## O1 Zn1, As on the Zn site, charge +2, spin 1/2, about C3v symmetry, nucleus: Zn with 4 O at 1.96 to 1.99 Å, 5.63 Å from the atom with the most spin, mean of 3 alike
hybrid DFT (HSE06) results
remark: this charge is never the stable one; the isotropic part lacks core polarization
isotropic ⁶⁷Zn hyperfine coupling a: 0.74 MHz
axial ⁶⁷Zn hyperfine coupling b (A∥ = a + 2b): 0.06 MHz

## Ga1 In1 O4 Zn1 in P2/m, Os on the Ga site, Ga and Zn ordered in rows, charge +3, spin 1, about Cs symmetry, nucleus: Zn with 4 O at 1.91 to 2.10 Å, 3.32 Å from the atom with the most spin, mean of 2 alike
PBEsol on HSE06 geometries results
remark: the isotropic part lacks core polarization
isotropic ⁶⁷Zn hyperfine coupling a: 4.71 MHz
axial ⁶⁷Zn hyperfine coupling b (A∥ = a + 2b): 0.35 MHz